Calculated properties

CdMn3Se4 (space group P-3m1), at 1.5 GPa by DFT (PBE) -> largest spin moment on one atom 4.051 μB
YSc3B4O12 (space group R32) by MACE-MPA-0+D3(BJ) (machine-learned potential) -> volume 11 Å³ per atom
tetragonal ZrHf2Pb3O9 (space group #123) by r2SCAN meta-GGA -> volume 14 Å³ per atom
trigonal Ga4Te3Se (space group #156), +0.75% biaxial strain in the (0001) plane by PBE+D3(BJ) -> strain normal to the (0001) plane -0.410 %